{"compound": "TaNiSi4", "space_group": "R-3m", "method": "SCAN+rVV10", "E_f [eV/atom]": -0.2}
{"compound": "VMoSSe3", "space_group": "P3m1", "method": "DFT (PBEsol)", "remark": "doubtful: it includes the strain energy of another functional's geometry", "E_f [eV/atom]": -0.8}
{"compound": "KHF", "space_group": "C2/m", "method": "DFT (PBEsol)", "E_f [eV/atom]": -1.8}
{"compound": "B4NP2As", "space_group": "Cm", "method": "hybrid DFT (HSE06)", "E_f [eV/atom]": -0.3}